{"formula": "Sc2Se3", "sg": "P2_1/m", "xc": "DFT-LDA", "remark": "doubtful: it includes the strain energy of another functional's geometry", "energy of formation [eV/atom]": -1.7}
{"formula": "Sr8Ca", "sg": "I4/mmm", "case": "(001) face, 8.8 Å thick", "xc": "HISS", "remark": "doubtful: it includes the strain energy of another functional's geometry", "surface energy [J/m2]": 0.3}
{"formula": "ScAlCl6", "sg": "R3", "case": "atomically thin sheet, 1L", "xc": "r2SCAN+D3(BJ)", "electron affinity [eV]": 4.0}
{"formula": "kyanite (Al2SiO5)", "case": "Hg replacing Al (site 2 of 4), sublattice concentration 1/8", "xc": "TASK", "net spin moment of the cell [μB]": 0.997, "largest spin moment on one atom [μB]": 0.288}
{"formula": "HgZn2S2Te", "sg": "P3m1", "case": "Cl replacing S (next to 1 Hg and 3 Zn), sublattice concentration 1/8", "xc": "hybrid DFT (HSE06)", "calculated widest gap near the Fermi level [eV]": 0.496, "calculated gap between filled and empty levels [eV]": 0.000}
{"formula": "LaPbO2Cl", "sg": "P2_1/m", "case": "(001) face, 15.8 Å thick", "xc": "hybrid DFT (HSE06)", "ionization energy [eV]": 5.7}
{"formula": "TiMoSe4", "sg": "C2/m", "case": "atomically thin sheet, 1L", "xc": "r2SCAN+D3(BJ)", "work function [eV]": 5.8}
{"formula": "In5NP4", "sg": "I-4", "xc": "DFT (r2SCAN)", "calculated widest gap near the Fermi level [eV]": 0.557, "calculated gap between filled and empty levels [eV]": 0.557}
{"formula": "Zn7S6Se", "sg": "R3m", "case": "neutral S vacancy (site 6 of 6), 42-atom cell, from the pure elements", "xc": "DFT (r2SCAN)", "defect formation energy [eV]": 4.1}
{"formula": "Ti4InSnC2", "sg": "P-6m2", "case": "Zn substituting for In, 1 in 4", "xc": "r2SCAN+SOC", "density of states within about 0.4 eV of the Fermi level [states/eV per atom]": 0.391}
{"formula": "RhPt2Al4", "sg": "C2/m", "xc": "DFT (PBEsol)", "volume [Å³/atom]": 15}
{"formula": "L12 Pt3Pb", "sg": "Pm-3m", "xc": "PET-OMat-S (machine-learned potential)", "longitudinal speed of sound in a polycrystal [km/s]": 3.482, "transverse speed of sound in a polycrystal [km/s]": 1.467, "elastic Debye temperature [K]": 190.0}
{"formula": "Zn3Mo2O9", "sg": "P2_1/m", "case": "Be replacing Zn (site 3 of 3), sublattice concentration 1/6", "xc": "hybrid DFT (HSE06)", "lattice constant a [Å]": 7.744, "lattice constant b [Å]": 7.195, "lattice constant c [Å]": 8.248, "mean distance from the doped site to its 5 nearest neighbours [Å]": 1.875, "change in volume per atom [%]": -5.247}
{"formula": "TiNb2Ru4Al", "sg": "R-3m", "case": "neutral Ti monovacancy, 32-atom host supercell", "xc": "DFT (PBEsol)", "density of states within about 0.4 eV of the Fermi level [states/eV per atom]": 0.242}
{"formula": "BaRh2Zn2", "sg": "I4/mmm", "case": "La substituting for Ba, 1 in 5", "xc": "PBEsol+DMFT", "largest lasting moment of a d shell in the paramagnet [μB]": 0.034, "largest instantaneous moment of a d shell [μB]": 1.016}
{"formula": "Li4BaBi2", "sg": "R-3m", "case": "(10-10) face, 7.0 Å thick", "xc": "r2SCAN+D3(BJ)", "remark": "doubtful: the cells may differ in a second way, such as a distortion that only some of them made, so their differences needn't come from the stated change", "surface energy [J/m2]": 0.8}
{"formula": "Mo2GaC MAX phase", "sg": "P63/mmc", "case": "Br substituting for C, 1 in 8", "xc": "SevenNet-l3i5 (machine-learned potential)", "substitution energy [eV]": 3.9}
{"formula": "Y4HfN5", "sg": "I4/m", "case": "S replacing N (next to 2 Hf and 4 Y), sublattice concentration 1/15", "xc": "BEEF-vdW", "density of states within about 0.4 eV of the Fermi level [states/eV per atom]": 0.172}
{"formula": "BaSrAl4O8", "sg": "Imm2", "case": "neutral O monovacancy (site 3 of 3), 28-atom host supercell", "xc": "hybrid DFT (HSE06)", "calculated widest gap near the Fermi level [eV]": 4.211, "calculated gap between filled and empty levels [eV]": 4.211}
{"formula": "SrIrIn2", "sg": "Cmcm", "xc": "DFT (r2SCAN)", "energy of formation [eV/atom]": -0.5}
{"formula": "Au4In4Sn3Bi", "sg": "Pm", "xc": "HSEsol", "volume [Å³/atom]": 24}
{"formula": "Ca2SnTe3", "sg": "Immm", "xc": "vdW-DF2", "calculated band gap [eV]": 1.3}
{"formula": "Pd8Zn2Se", "sg": "P4/mmm", "case": "neutral Se monovacancy, 44-atom host supercell", "xc": "hybrid DFT (HSE06)", "density of states within about 0.4 eV of the Fermi level [states/eV per atom]": 0.541}
{"formula": "Pt7Cu4", "sg": "P-1", "case": "(010) face, 9.2 Å thick", "xc": "DFT (PBEsol)", "work function [eV]": 5.2}